Formula; Functional; Magnetization M [μB/atom]
β-PbF2; r2SCAN meta-GGA; 0.00